Simulation summary

DFT-r2SCAN predicts that Ag diffusion along the Σ11 symmetric tilt grain boundary of fcc Cu with boundary plane (113) and tilt axis [1-10] (remark: this method missed its lab check) has an energy change on segregation from the lowest-energy site in bulk Cu (negative if energetically favourable) of -0.25 eV. r2SCAN+rVV10 predicts that Ti diffusion along the coincidence interface of Cu(111) with two sheets of graphene (matched at 12:13 surface cells, rotated by 16.1°, graphene strained by -1.5% and -1.5%) (remark: the same calculation in r2SCAN missed its lab check; an idealized interface) has an energy change on segregation from the lowest-energy site in bulk Cu (negative if energetically favourable) of -0.09 eV.